First-principles data

ZrMoGe2Si2 (space group C2/m) | PBEsol+DMFT | maximum dynamically screened moment of a d shell in the paramagnetic state 0.012 μB | largest equal-time local magnetic moment of any d shell 1.726 μB | quasi-particle mass in units of the bare band mass 1.028
Y2RhSi2 (space group P4/mbm) | PBEsol+DMFT | maximum dynamically screened moment of a d shell in the paramagnetic state 0.045 μB | largest equal-time local magnetic moment of any d shell 1.195 μB | quasi-particle mass in units of the bare band mass 1.020
Rb2VCl3F (space group Immm) | PBEsol+DMFT (remark: not the ground state) | maximum dynamically screened moment of a d shell in the paramagnetic state 2.969 μB | largest equal-time local magnetic moment of any d shell 3.021 μB
NbRu2In (space group I4/mmm) | PBEsol+DMFT | maximum dynamically screened moment of a d shell in the paramagnetic state 0.000 μB | largest equal-time local magnetic moment of any d shell 1.651 μB